Cd2Na [Fd-3m, #227]
functional: r2SCAN
remark: doubtful
density of states within about 0.2 eV of the Fermi level: 0.338 states/eV per atom

Pb2Pd [I4/mcm, #140]
functional: r2SCAN
density of states within about 0.2 eV of the Fermi level: 0.469 states/eV per atom

Ta2Si3C5 [P3m1, #156]
functional: rev-vdW-DF2
density of states within about 0.2 eV of the Fermi level: 0.210 states/eV per atom

VReS2Se2 [P-6m2]
functional: LDA
density of states within about 0.2 eV of the Fermi level: 0.839 states/eV per atom
spin polarisation near the Fermi level: -10.46 %
largest spin moment on one atom: 0.394 μB